Si(110) covered by a monolayer of hydrogen (one atom bound to each uppermost Si), SiCl4 adsorbed, lateral cell area: 1.25 nm²
functional: transition-state theory on ωB97M-V//r2SCAN+rVV10
remark: not checked against measurements
log10 of the molecular desorption rate constant in s⁻¹ at 150 °C: 12.5

amorphous SiO2 with 4.1 OH per nm², carrying the product of Ru(chd)(CO)3 → Ru(chd)(CO)2* + CO, H2 adsorbed, lateral cell area: 1.45 nm²
functional: transition-state theory on HSE06-D3(BJ)//r2SCAN+rVV10
remark: not checked against measurements; one patch of a glass that a learned potential made; the precursor's own reaction is doubtful; the slab has a lower form
log10 of the molecular desorption rate constant in s⁻¹ at 150 °C: 12.7
log10 of the molecular desorption rate constant in s⁻¹ at 250 °C: 12.6
log10 of the molecular desorption rate constant in s⁻¹ at 350 °C: 12.5
log10 of the molecular desorption rate constant in s⁻¹ at 450 °C: 12.4

amorphous WO3 with 4.1 OH per nm² (a model of tungsten's native oxide), MoO2Cl2 adsorbed on a full inhibitor layer of (dimethylamino)trimethylsilane (bound by SiMe3(NMe2) + H* → SiC3H9* + C2H7N; 2.7 per nm²), 1.46 nm² cell
functional: transition-state theory on HSE06-D3(BJ)//r2SCAN+rVV10
remark: not checked against measurements; one patch of a glass that a learned potential made; with estimated vibrations
log10 of the molecular desorption rate constant in s⁻¹ at 250 °C: 12.4

W (110), bare, dicarbonyl(methylcyclopentadienyl)(nitrosyl)molybdenum adsorbed on a full inhibitor layer of (dimethylamino)trimethylsilane (bound by SiMe3(NMe2) → SiC5H14N* + ½ H2; 2.0 per nm²), lateral cell area: 1.48 nm²
functional: transition-state theory on optB88-vdW//r2SCAN+rVV10
remark: not checked against measurements; with estimated vibrations
log10 of the molecular desorption rate constant in s⁻¹ at 150 °C: 10.0
log10 of the molecular desorption rate constant in s⁻¹ at 250 °C: 11.5
log10 of the molecular desorption rate constant in s⁻¹ at 350 °C: 12.6

TiN(111), with a full layer of O in the places of the next N, and H on one O in three, carrying the product of O-H* + RuCp2 → O-Ru(C5H5)* + CpH, H2 adsorbed, lateral cell area: 0.93 nm²
functional: transition-state theory on optB88-vdW//r2SCAN+rVV10
remark: not checked against measurements
log10 of the molecular desorption rate constant in s⁻¹ at 150 °C: 12.7
log10 of the molecular desorption rate constant in s⁻¹ at 250 °C: 12.8
log10 of the molecular desorption rate constant in s⁻¹ at 350 °C: 12.8
log10 of the molecular desorption rate constant in s⁻¹ at 450 °C: 12.8

amorphous Si3N4 with 4.3 NH2 and 4.3 NH per nm², tetrakis(dimethylamido)hafnium adsorbed on a full inhibitor layer of methanesulfonic acid (bound by MeSO3H + NH2* → CH3SO3* + NH3; 3.4 per nm²), 1.16 nm² cell
functional: transition-state theory on ωB97M-V//r2SCAN+rVV10
remark: not checked against measurements; one patch of a glass that a learned potential made; the slab has a lower form; with estimated vibrations
log10 of the molecular desorption rate constant in s⁻¹ at 150 °C: 12.9

bare Cu(111), tetrakis(ethylmethylamido)hafnium adsorbed on a full inhibitor layer of acetic acid (bound by AcOH → C2H3O2* + ½ H2; 6.7 per nm²), less one molecule per cell,, 1.48 nm² cell
functional: transition-state theory on r2SCAN+rVV10
remark: not checked against measurements; with estimated vibrations
log10 of the molecular desorption rate constant in s⁻¹ at 150 °C: 12.4

Ge(100)-(2×1), with one H on each dimer atom, butanethiol adsorbed, 1.28 nm² cell
functional: transition-state theory on ωB97M-V//r2SCAN+rVV10
remark: not checked against measurements
log10 of the molecular desorption rate constant in s⁻¹ at 150 °C: 12.0
log10 of the molecular desorption rate constant in s⁻¹ at 250 °C: 12.9

Ru (0001), bare, (cyclopentadienyl)tris(dimethylamido)hafnium adsorbed on a full inhibitor layer of butanethiol (bound by BuSH → C4H9S* + ½ H2; 5.7 per nm²), lateral cell area: 1.57 nm²
functional: transition-state theory on optB88-vdW//r2SCAN+rVV10
remark: not checked against measurements; with estimated vibrations
log10 of the molecular desorption rate constant in s⁻¹ at 150 °C: 9.7
log10 of the molecular desorption rate constant in s⁻¹ at 250 °C: 11.5
log10 of the molecular desorption rate constant in s⁻¹ at 350 °C: 12.7

Mo (110), bare, tetrakis(dimethylamido)hafnium adsorbed on a full inhibitor layer of butylphosphonic acid (bound by BuPO3H2 → PC4H10O3* + ½ H2; 5.9 per nm²), less one molecule per cell,, lateral cell area: 1.54 nm²
functional: transition-state theory on r2SCAN+rVV10
remark: not checked against measurements; the reference layer relaxed to a lower form; with estimated vibrations
log10 of the molecular desorption rate constant in s⁻¹ at 150 °C: 12.9

amorphous TiO2 with 4.1 OH per nm², carrying the product of O-H* + MoF6 → O-MoF5* + HF (with that O pulled off the surface in the product's settled form), H2 adsorbed, lateral cell area: 1.46 nm²
functional: transition-state theory on optB88-vdW//r2SCAN+rVV10
remark: not checked against measurements; one patch of a glass that a learned potential made; the precursor's own reaction is doubtful; the reference surface relaxed to a lower form
log10 of the molecular desorption rate constant in s⁻¹ at 150 °C: 12.2
log10 of the molecular desorption rate constant in s⁻¹ at 250 °C: 12.1
log10 of the molecular desorption rate constant in s⁻¹ at 350 °C: 12.0
log10 of the molecular desorption rate constant in s⁻¹ at 450 °C: 11.9

(0001) surface of wurtzite CoO bearing 5.7 bridging OH groups per square nanometre, representing cobalt native oxide, bis(ethylcyclopentadienyl)ruthenium adsorbed on a full inhibitor layer of aniline (bound by aniline + OH* → C6H6N* + H2O; 3.6 per nm²), lateral cell area: 1.40 nm²
functional: transition-state theory on rev-vdW-DF2//r2SCAN+rVV10
remark: not checked against measurements; this method nearly closes the oxide's gap; with estimated vibrations
log10 of the molecular desorption rate constant in s⁻¹ at 150 °C: 12.3

bare Co(0001), HfCl4 adsorbed on a full inhibitor layer of ethanol (bound by EtOH → C2H5O* + ½ H2; 5.4 per nm²), less one molecule per cell,, 1.47 nm² cell
functional: transition-state theory on optB88-vdW//r2SCAN+rVV10
remark: not checked against measurements; it binds more strongly between the inhibitors; rates may be too high at low temperature; the reference layer relaxed to a lower form; with estimated vibrations
log10 of the molecular desorption rate constant in s⁻¹ at 150 °C: 12.4

hydroxylated m-ZrO2(-111) with 4.5 bridging OH/nm², tricarbonyl(trimethylenemethane)ruthenium adsorbed on a full inhibitor layer of acetylacetone (enol) (bound by Hacac + OH* → C5H7O2* + H2O; 3.0 per nm²), lateral cell area: 1.33 nm²
functional: transition-state theory on HSE06-D3(BJ)//r2SCAN+rVV10
remark: not checked against measurements; with estimated vibrations
log10 of the molecular desorption rate constant in s⁻¹ at 150 °C: 12.9

amorphous Al2O3 with 7.2 OH/nm², Mo(CO)6 adsorbed on a full inhibitor layer of iodoethane (bound by EtI + H* → C2H5* + HI; 4.5 per nm²), less one molecule per cell,, lateral cell area: 1.11 nm²
functional: transition-state theory on rev-vdW-DF2//r2SCAN+rVV10
remark: not checked against measurements; one patch of a glass that a learned potential made; the slab has a lower form; with estimated vibrations
log10 of the molecular desorption rate constant in s⁻¹ at 150 °C: 12.2

Si0.5Ge0.5(100)-(2×1), with one H on each dimer atom, tetrakis(dimethylamido)hafnium adsorbed, 1.22 nm² cell
functional: transition-state theory on ωB97M-V//r2SCAN+rVV10
remark: not checked against measurements; one random arrangement of the alloy
log10 of the molecular desorption rate constant in s⁻¹ at 150 °C: 10.5
log10 of the molecular desorption rate constant in s⁻¹ at 250 °C: 12.1